DFT results

1. CsAuSiSe3 [C2/m]: r2SCAN+rVV10 occupied Se 4p band centre relative to the VBM -2.54 eV
2. cesium potassium gadolinium bromide (Cs2KGdBr6) [Fm-3m]: r2SCAN+rVV10 occupied Gd 4f band centre relative to the VBM -3.33 eV, electron occupation of the 4p subshell per bromine atom 5.6, occupied Br 4p band centre relative to the VBM -0.93 eV
3. sodium thallium manganese chloride (NaTlMnCl5) [C2/c]: r2SCAN+U+rVV10 occupied Cl 3p band centre relative to the VBM -1.87 eV
4. Hg2GeSe4 [I-4]: r2SCAN+rVV10 occupied Se 4p band centre relative to the VBM -2.42 eV
5. GeTe [Pnma]: r2SCAN+rVV10 occupied Te 5p band centre relative to the VBM -3.03 eV
6. NaPbAuS2 [P2/c]: r2SCAN+rVV10 occupied S 3p band centre relative to the VBM -2.71 eV
7. lithium cadmium tin sulfide (Li4CdSn2S7) [Cc]: r2SCAN occupied S 3p band centre relative to the VBM -1.52 eV
8. sodium calcium cerium telluride (Na2CaCeTe4) [P2/m]: r2SCAN+rVV10 occupied Te 5p band centre relative to the VBM -1.31 eV
9. barium cadmium uranium sulfide (Ba3CdU2S9) [P-3m1]: r2SCAN+rVV10 occupied U 5f band centre relative to the VBM -1.03 eV, electron occupation of the 3p subshell per sulfur atom 4.8, occupied S 3p band centre relative to the VBM -2.14 eV
10. CsRbGeTe2Se [C2/m]: r2SCAN+rVV10 occupied Se 4p band centre relative to the VBM -2.34 eV
11. CsLa2CuTeS3 [Cmcm]: r2SCAN+rVV10 occupied Cu 3d band centre relative to the VBM -1.42 eV, electron occupation of the 5s subshell per tellurium atom 1.7, occupied Te 5s band centre relative to the VBM -10.03 eV, electron occupation of the 5p subshell per tellurium atom 4.7, occupied Te 5p band centre relative to the VBM -1.53 eV, electron occupation of the 3p subshell per sulfur atom 4.8
12. Tl5Hg2I4Br5 [I4/mcm]: r2SCAN+rVV10 occupied I 5p band centre relative to the VBM -1.27 eV, electron occupation of the 4p subshell per bromine atom 5.4, occupied Br 4p band centre relative to the VBM -1.77 eV
13. thallium yttrium protactinium selenide (Tl2Y2PaSe6) [C2/m]: r2SCAN+rVV10 occupied Pa 5f band centre relative to the VBM -1.03 eV, electron occupation of the 4p subshell per selenium atom 4.6, occupied Se 4p band centre relative to the VBM -3.15 eV
14. C12H14Br2SiZr [C2/c]: r2SCAN+rVV10 occupied Br 4p band centre relative to the VBM -1.66 eV
15. cesium lanthanum iodide (Cs3LaI6) [P42/m]: r2SCAN+rVV10 occupied I 5p band centre relative to the VBM -0.89 eV
16. Cs2CeAsS3Cl2 [Pnma]: r2SCAN+rVV10 occupied As 4s band centre relative to the VBM -11.31 eV, electron occupation of the 4p subshell per arsenic atom 2.8, electron occupation of the 3p subshell per sulfur atom 4.6, occupied S 3p band centre relative to the VBM -3.08 eV, electron occupation of the 3p subshell per chlorine atom 5.6, occupied Cl 3p band centre relative to the VBM -3.49 eV
17. CmSI [R-3m]: r2SCAN+rVV10 occupied I 5p band centre relative to the VBM -1.66 eV
18. vacancy-ordered double perovskite Cs2SnBr6: r2SCAN+rVV10 occupied Br 4p band centre relative to the VBM -1.23 eV
19. KCeMgBr6 [P-31c]: r2SCAN+U occupied Br 4p band centre relative to the VBM -2.33 eV
20. potassium tin bromide (K3Sn2Br7) [I4/mmm]: r2SCAN+rVV10 occupied Br 4p band centre relative to the VBM -3.62 eV
21. UBr2Cl2 [C2/m]: r2SCAN+rVV10 occupied Cl 3p band centre relative to the VBM -3.33 eV
22. calcium lutetium silver sulfide (CaLuAgS3) [C2/m]: r2SCAN occupied S 3p band centre relative to the VBM -3.09 eV
23. rubidium cerium nickel sulfide (RbCeNiS3) [Cmcm]: r2SCAN+rVV10 occupied Ni 3d band centre relative to the VBM -1.70 eV, electron occupation of the 3p subshell per sulfur atom 4.7, occupied S 3p band centre relative to the VBM -2.91 eV
24. La2CuAsS5 [Cmc21]: r2SCAN occupied As 4s band centre relative to the VBM -10.39 eV, electron occupation of the 4p subshell per arsenic atom 2.5, electron occupation of the 3p subshell per sulfur atom 4.6, occupied S 3p band centre relative to the VBM -3.23 eV
25. potassium scandium telluride (K3ScTe3) [C2/m]: r2SCAN+rVV10 occupied Te 5p band centre relative to the VBM -1.00 eV
26. barium indium titanium selenide (Ba2InTiSe5) [Cmc21]: r2SCAN+rVV10 occupied Ti 3d band centre relative to the VBM -1.89 eV, electron occupation of the 4p subshell per selenium atom 5.0, occupied Se 4p band centre relative to the VBM -2.77 eV
27. cesium sodium cerium bromide (Cs2NaCeBr6) [Fm-3m]: r2SCAN+U occupied Br 4p band centre relative to the VBM -2.39 eV
28. CsSnBrCl2 [I4/mcm]: r2SCAN+rVV10 occupied Br 4p band centre relative to the VBM -3.74 eV, electron occupation of the 3p subshell per chlorine atom 5.5, occupied Cl 3p band centre relative to the VBM -4.05 eV
29. GdCuSnTe3 [Cmcm]: r2SCAN+rVV10 occupied Sn 5s band centre relative to the VBM -6.29 eV, electron occupation of the 5p subshell per tin atom 1.7, electron occupation of the 5s subshell per tellurium atom 1.8, occupied Te 5s band centre relative to the VBM -11.18 eV, electron occupation of the 5p subshell per tellurium atom 4.5, occupied Te 5p band centre relative to the VBM -2.64 eV
30. MgZnSnSe4 [I-4]: r2SCAN+rVV10 occupied Se 4p band centre relative to the VBM -2.00 eV
31. potassium sodium tin selenide (K3NaSn3Se8) [P4/nbm]: r2SCAN+rVV10 occupied Se 4p band centre relative to the VBM -1.58 eV
32. cesium thallium molybdenum bromide (CsTl2MoBr6) [P21/c]: r2SCAN+U+rVV10 occupied Mo 4d band centre relative to the VBM -2.80 eV, electron occupation of the 4p subshell per bromine atom 5.4, occupied Br 4p band centre relative to the VBM -2.07 eV